According to CCSD(T) with measured sublimation enthalpies, the reaction Ru(acac)2(CO)2(g) + 25/2 O2(g) → Ru(s) + 12 CO2(g) + 7 H2O(g) (acac: acetylacetonate) has a ΔH_rxn(298 K) of -55.53 eV.

At the CCSD(T) with measured sublimation enthalpies level, the reaction Mo(N(CH3)2)4(g) + 2 BH3(g) → Mo(s) + 2 BH2N(CH3)2(g) + 2 CH2NH(g) + 2 CH4(g) shows a ΔH_rxn(298 K) of -4.73 eV.

According to ωB97M(2) with measured sublimation enthalpies, the reaction Rh(CH2CHCHCH2)Cp(g) + 18 HCOOH(g) → Rh(s) + 27 CO(g) + 29/2 H2(g) + 9 H2O(g) (remark: the same calculation in ωB97M-V missed its lab check) has a ΔH_rxn(298 K) of 15.25 eV.

According to ωB97M-V with measured sublimation enthalpies, the reaction IrF6(g) + B2H6(g) → Ir(s) + 2 BF3(g) + 3 H2(g) (remark: this method missed its lab check) has a ΔH_rxn(298 K) of -14.25 eV.

At the ωB97M(2) with measured sublimation enthalpies and rev-vdW-DF2's formation energy of the solid level, the reaction Ti(N(CH3)2)2Cl2(g) + 6 SiH3Cl(g) → TiSi2(s) + 2 CH3NCH2(g) + 4 SiCl2(g) + 10 H2(g) (remark: the same calculation in ωB97M-V missed its lab check) shows a ΔH_rxn(298 K) of 7.76 eV.

At the ωB97M(2) with measured sublimation enthalpies and rev-vdW-DF2's formation energy of the solid level, the reaction 3 AlH3(N(CH3)3)(g) + 1/2 [Cu(Me-amd)]2(g) → CuAl2(s) + AlH2(Me-amd)(g) + 3 N(CH3)3(g) + 7/2 H2(g) (Me-amd: N,N'-dimethylacetamidinate) (remark: the same calculation in ωB97M-V missed its lab check) shows a ΔH_rxn(298 K) of -0.88 eV.

According to ωB97M-V with measured sublimation enthalpies and rev-vdW-DF2's formation energy of the solid, the reaction MoOCl4(g) + 11/4 SiH3CH3(g) → MoSi2(s) + 3/4 SiCl4(g) + CO(g) + 17/4 H2(g) + 7/4 CH4(g) + HCl(g) (remark: this method missed its lab check) has a ΔH_rxn(298 K) of -3.66 eV.

At the ωB97M-V with measured sublimation enthalpies and rev-vdW-DF2's formation energy of the solid level, the reaction 7 Al(CH3)3(g) + TiF4(g) → Al3Ti(s) + 4 AlF(g) + 21 CH3(g) (remark: this method missed its lab check) shows a ΔH_rxn(298 K) of 40.33 eV.

At the ωB97M-V with measured sublimation enthalpies and rev-vdW-DF2's formation energy of the solid level, the reaction 3 Ir(acac)3(g) + 5 SiH3N(CH3)2(g) → Ir3Si5(s) + 9 CH3CHCH2(g) + 9 CH2CO(g) + 1/4 C2H4(g) + 9/2 CO2(g) + 5 HCN(g) + 15 H2(g) (acac: acetylacetonate) (remark: this method missed its lab check) shows a ΔH_rxn(298 K) of 16.89 eV.

According to ωB97M-V with measured sublimation enthalpies and rev-vdW-DF2's formation energy of the solid, the reaction 2 RuCl4(g) + 7 [Al(CH3)2Cl]2(g) → Ru2Al3(s) + 11 Al(CH3)Cl2(g) + 17 CH3(g) (remark: this method missed its lab check) has a ΔH_rxn(298 K) of 22.23 eV.

According to CCSD(T) with measured sublimation enthalpies and rev-vdW-DF2's formation energy of the solid, the reaction Ta(CH3)3Cl2(g) + 25/2 SiH2Cl2(g) → TaSi2(s) + 15/2 SiHCl3(g) + 3 SiH3CH3(g) + 2 H2(g) + 9/2 HCl(g) has a ΔH_rxn(298 K) of -0.70 eV.